DFT results

r2SCAN predicts that the 151Eu Mössbauer spectrum of EuCu4As2 in R-3m has a δ(Eu) relative to EuF₃ of -9.4 mm/s, a nuclear quadrupole coupling constant of europium of -3.75 mm/s, a main component V_zz of the EFG tensor at Eu of -2.98 ×10²¹ V/m² and an asymmetry parameter of the electric field gradient at Eu of 0.00.
r2SCAN predicts that recoil-free γ-ray resonance absorption by europium-151 in EuNi₅As₃ in Cmcm has a δ(Eu) relative to EuF₃ of -10.2 mm/s, a nuclear quadrupole coupling constant of europium of 1.85 mm/s, a main component V_zz of the EFG tensor at Eu of 1.47 ×10²¹ V/m² and an asymmetry parameter of the electric field gradient at Eu of 0.66.
r2SCAN predicts that recoil-free γ-ray resonance absorption by europium-151 in Ra₂EuSbO₆ in Fm3̄m has a δ(Eu) relative to EuF₃ of 2.1 mm/s.
r2SCAN predicts that recoil-free γ-ray resonance absorption by europium-151 in EuReO₄ in Cmcm has a δ(Eu) relative to EuF₃ of -5.5 mm/s.
r2SCAN predicts that the 151Eu Mössbauer spectrum of Sr2EuCu2NbO8 in I4/mcm has a δ(Eu) relative to EuF₃ of 0.4 mm/s.
r²SCAN+rVV10 gives the 151Eu Mössbauer spectrum of C12H8Eu2N4O14 in C2/c a δ(Eu) relative to EuF₃ of 1.2 mm/s.
r2SCAN predicts that recoil-free γ-ray resonance absorption by europium-151 in EuZnSi in P6₃/mmc has a δ(Eu) relative to EuF₃ of -8.4 mm/s, a nuclear quadrupole coupling constant of europium of -1.34 mm/s, a main component V_zz of the EFG tensor at Eu of -1.07 ×10²¹ V/m² and an asymmetry parameter of the electric field gradient at Eu of 0.00.
r2SCAN gives recoil-free γ-ray resonance absorption by europium-151 in EuAl₂O(BO₃)₂ in R32 a δ(Eu) relative to EuF₃ of -14.3 mm/s, a nuclear quadrupole coupling constant of europium of -16.90 mm/s, a main component V_zz of the EFG tensor at Eu of -13.5 ×10²¹ V/m² and an asymmetry parameter of the electric field gradient at Eu of 0.00.
r²SCAN+rVV10 predicts that recoil-free γ-ray resonance absorption by europium-151 in Eu₂AsI in R3̄m has a δ(Eu) relative to EuF₃ of -10.7 mm/s, a nuclear quadrupole coupling constant of europium of 6.36 mm/s, a main component V_zz of the EFG tensor at Eu of 5.06 ×10²¹ V/m² and an asymmetry parameter of the electric field gradient at Eu of 0.00.
r2SCAN predicts that recoil-free γ-ray resonance absorption by europium-151 in EuLuSi₄N₇ in P6₃mc has a δ(Eu) relative to EuF₃ of -14.3 mm/s, a nuclear quadrupole coupling constant of europium of 0.26 mm/s, a main component V_zz of the EFG tensor at Eu of 0.20 ×10²¹ V/m² and an asymmetry parameter of the electric field gradient at Eu of 0.00.
r2SCAN gives recoil-free γ-ray resonance absorption by europium-151 in EuZnAsF in P4/nmm a δ(Eu) relative to EuF₃ of -13.2 mm/s, a nuclear quadrupole coupling constant of europium of 5.64 mm/s, a main component V_zz of the EFG tensor at Eu of 4.49 ×10²¹ V/m² and an asymmetry parameter of the electric field gradient at Eu of 0.01.
r2SCAN gives the 151Eu Mössbauer spectrum of EuLuPd2 in P4/mmm a δ(Eu) relative to EuF₃ of -5.6 mm/s, a nuclear quadrupole coupling constant of europium of -11.91 mm/s, a main component V_zz of the EFG tensor at Eu of -9.48 ×10²¹ V/m² and an asymmetry parameter of the electric field gradient at Eu of 0.00.